DFT results

1. (La, Ta) co-doped monoclinic HfO2 (P21/c) with 6.25% La and 6.25% Ta on the cation sites, epitaxially strained to the (001) plane of the polar phase at +2% biaxial strain, in its own lowest-energy orientation, single Hf28La2Ta2O64 SQS: PBEsol (remark: not checked against measurements) mean static permittivity (at fixed strain) 20.1, static permittivity normal to the film (at fixed strain, with its long axis in the film's plane and its twofold axis in the film's plane) 23.3, mean optical permittivity 5.00, lowest principal static permittivity (at fixed strain) 16.5, middle principal static permittivity (at fixed strain) 20.2, highest principal static permittivity (at fixed strain) 23.7
2. polar orthorhombic (Pca21) ZrO2 with Ni on 6.25% of the cation sites and compensating vacancies on 3.12% of the O sites, stress-free, one quasi-random Zr30Ni2O62 cell: r²SCAN+rVV10 mean static permittivity (at fixed strain) 26.8, static permittivity along the long axis a (at fixed strain) 20.8, static permittivity along b (at fixed strain) 26.0, static permittivity along the polar axis c (at fixed strain) 33.5
3. Pca2₁ ZrO2 with 6.25% Ce on the cation sites, (001) film, biaxial strain ε = 0%, one quasi-random cation arrangement in a Zr30Ce2O64 cell: LDA (remark: not checked against measurements) mean static permittivity (at fixed strain) 26.0, static permittivity normal to the film (at fixed strain) 27.8, mean optical permittivity 5.66, static permittivity along the long axis a (at fixed strain) 22.3, static permittivity along b (at fixed strain) 27.8, static permittivity along the polar axis c (at fixed strain) 27.8
4. Pca2₁ Hf0.5Zr0.5O2 with Sc on 12.5% and Nb on 12.5% of the cation sites, fully relaxed Hf12Zr12Sc4Nb4O64 supercell, one special quasi-random structure: r²SCAN mean static permittivity (at fixed strain) 25.7, static permittivity along the long axis a (at fixed strain) 22.2, static permittivity along b (at fixed strain) 27.8, static permittivity along the polar axis c (at fixed strain) 27.1
5. P21/c monoclinic phase of HfO2 with Ti dopants occupying 18.8% of cation sites, fully relaxed Hf26Ti6O64 supercell, one special quasi-random structure: r²SCAN+rVV10 mean static permittivity (at fixed strain) 20.4, lowest principal static permittivity (at fixed strain) 15.9, middle principal static permittivity (at fixed strain) 21.3, highest principal static permittivity (at fixed strain) 24.0
6. a (111) superlattice of perovskite SrTiO3 and BaTiO3, 1 and 3 cation planes in turn, stress-free, space group R3m, pseudocubic axes a ≤ b ≤ c, single domain at 0 K and fixed strain: LDA (remark: the same calculation in r2SCAN+rVV10 missed its lab check; functionals disagree over twofold along one direction; the cell is polar, so this may be a frozen ferroelectric's response; omits the quantum motion that keeps real SrTiO3 non-polar) mean static permittivity 156, static permittivity normal to the layers 84.9, static permittivity along a 170, static permittivity along b 149, static permittivity along c 149
7. (Al, Nb) co-doped monoclinic HfO2 (P21/c) with 6.25% Al and 6.25% Nb on the cation sites, epitaxially strained to the (001) plane of the polar phase at 0% biaxial strain, in its own lowest-energy orientation, single Hf28Al2Nb2O64 SQS: r²SCAN+rVV10 (remark: not checked against measurements) mean static permittivity (at fixed strain) 18.7, static permittivity normal to the film (at fixed strain, with its long axis along the film's normal and its twofold axis in the film's plane) 15.5, mean optical permittivity 4.67, lowest principal static permittivity (at fixed strain) 15.3, middle principal static permittivity (at fixed strain) 20.3, highest principal static permittivity (at fixed strain) 20.5
8. tetragonal (P42/nmc) ZrO2 with Y on 6.25% of the cation sites and compensating vacancies on 1.56% of the O sites, clamped to the polar phase's (001) plane at +1% biaxial strain, in its own lowest orientation, one quasi-random Zr30Y2O63 cell: PBEsol (remark: the same calculation in r2SCAN+rVV10 missed its lab check) mean static permittivity (at fixed strain) 64.1, static permittivity normal to the film (at fixed strain, with its fourfold axis in the film's plane) 80.5, lowest principal static permittivity (at fixed strain) 21.1, middle principal static permittivity (at fixed strain) 69.8, highest principal static permittivity (at fixed strain) 101.5
9. (La, Ta) co-doped monoclinic ZrO2 (P21/c) with 6.25% La and 6.25% Ta on the cation sites, fully relaxed Zr28La2Ta2O64 supercell, one special quasi-random structure: HSE06 mean static permittivity (at fixed strain) 21.0, lowest principal static permittivity (at fixed strain) 17.3, middle principal static permittivity (at fixed strain) 21.8, highest principal static permittivity (at fixed strain) 23.9
10. Pca2₁ Hf0.5Zr0.5O2 with 9.38% Zn on cation sites, compensated by vacancies on 4.69% of O sites, fully relaxed Zr15Hf14Zn3O61 supercell, one special quasi-random structure: r²SCAN+rVV10 (remark: linear only in small fields) mean static permittivity (at fixed strain) 24.8, static permittivity along the long axis a (at fixed strain) 21.3, static permittivity along b (at fixed strain) 24.9, static permittivity along the polar axis c (at fixed strain) 28.3
11. Pca2₁ Hf0.5Zr0.5O2 with 18.8% Bi on cation sites, compensated by vacancies on 4.69% of O sites, fully relaxed Hf13Zr13Bi6O61 supercell, one special quasi-random structure: HSE06 mean static permittivity (at fixed strain) 28.7, static permittivity along the long axis a (at fixed strain) 26.4, static permittivity along b (at fixed strain) 29.6, static permittivity along the polar axis c (at fixed strain) 30.0
12. 75% Zr-substituted polar orthorhombic HfO2 (Pca21) with layer-by-layer dopant filling of adjacent cation planes normal to a, unstrained Zr24Hf8O64 supercell: r²SCAN mean static permittivity (at fixed strain) 24.7, static permittivity along the long axis a (at fixed strain) 21.2, static permittivity along b (at fixed strain) 26.9, static permittivity along the polar axis c (at fixed strain) 26.1
13. perovskite SrTiO3 with 1 In for Ti and 1 F for O in 4 formula units, lowest arrangement found, stress-free, space group P1, pseudocubic axes a ≤ b ≤ c, single domain at 0 K and fixed strain: PBEsol (remark: the same calculation in r2SCAN+rVV10 missed its lab check; the cell is polar, so this may be a frozen ferroelectric's response; omits the quantum motion that keeps real SrTiO3 non-polar) mean static permittivity 62.5, static permittivity along a 105, static permittivity along b 39.2, static permittivity along c 43.7
14. (001) SrTiO3/BaZrO3 perovskite SL, 2 and 2 cation planes in turn, stress-free, space group Pc, pseudocubic axes a ≤ b, single domain at 0 K and fixed strain: PBEsol (remark: the same calculation in r2SCAN+rVV10 missed its lab check; the cell is polar, so this may be a frozen ferroelectric's response; omits the quantum motion that keeps real SrTiO3 non-polar) mean static permittivity 41.1, static permittivity normal to the layers 54.1, static permittivity along a 34.6, static permittivity along b 34.6, static permittivity along c 54.1
15. Pca2₁ ZrO2 with 3.12% Be on cation sites, compensated by vacancies on 1.56% of O sites, (111) film, biaxial strain ε = 0%, one quasi-random cation arrangement in a Zr31BeO63 cell: r²SCAN+rVV10 (remark: not checked against measurements) mean static permittivity (at fixed strain) 25.4, static permittivity normal to the film (at fixed strain) 27.2, mean optical permittivity 4.97, static permittivity along the long axis a (at fixed strain) 21.2, static permittivity along b (at fixed strain) 26.7, static permittivity along the polar axis c (at fixed strain) 28.4
16. SrSnO3 with the perovskite structure, film orientation: (001), biaxial strain: -2%, space group: P21/m, axes: pseudocubic with a ≤ b, single domain, fixed strain, 0 K: PBEsol (remark: not checked against measurements) mean static permittivity 16.2, static permittivity normal to the film 18.2, static permittivity along a 14.6, static permittivity along b 15.8, static permittivity along c 18.2